(2×2)-O_hcp/Ru(0001) at θ_O = 0.25, intact adsorbed SiMe2Cl2, adsorbate coverage of 0.99 per nm² by r2SCAN on r2SCAN+rVV10 geometries (remark: at best metastable, as a reacted form is lower) → post-adsorption work function φ 4.69 eV
bare (100) face of TiN, intact adsorbed Mo(CO)6, adsorbate coverage of 0.86 per nm² by r2SCAN on r2SCAN+rVV10 geometries → post-adsorption work function φ 3.83 eV
bare (110) face of RuAl, intact adsorbed SiF4, adsorbate coverage of 1.00 per nm² by r2SCAN on r2SCAN+rVV10 geometries (remark: partly dissociated, with a bond stretched by over 18%; at best metastable, as a reacted form is lower) → post-adsorption work function φ 5.48 eV
Ir(111) with a quarter monolayer of O adsorbed at fcc hollows in a (2×2) pattern, reacted BH3 (split into B (on Ir and O), 2 × H (on Ir) and OH (with O from the slab, with no bond to the surface)), adsorbate coverage of 0.98 per nm² by r2SCAN on r2SCAN+rVV10 geometries (remark: other products may be lower) → post-adsorption work function φ 5.41 eV
Mo(110), with half a layer of O in threefold hollows (2×1), intact adsorbed WF6, coverage 0.89 per nm² by r2SCAN on r2SCAN+rVV10 geometries → post-adsorption work function φ 5.78 eV
bare NiSi (010) substrate (Pnma axes, b < a, c), intact adsorbed MoF6, adsorbate coverage of 0.89 per nm² by r2SCAN on r2SCAN+rVV10 geometries (remark: the thin slab distorts; the surface is metastable, as it has a lower form; partly dissociated, with a bond stretched by over 18%; at best metastable, as a reacted form is lower) → post-adsorption work function φ 5.79 eV
bare W(110) surface, intact adsorbed H2, adsorbate coverage of 0.88 per nm² by r2SCAN on r2SCAN+rVV10 geometries (remark: partly dissociated, with a bond stretched by over 18%; at best metastable, as a reacted form is lower) → post-adsorption work function φ 4.73 eV
bare Rh(111) surface, intact adsorbed thiophene, adsorbate coverage of 1.01 per nm² by r2SCAN on r2SCAN+rVV10 geometries (remark: at best metastable, as a reacted form is lower) → post-adsorption work function φ 4.15 eV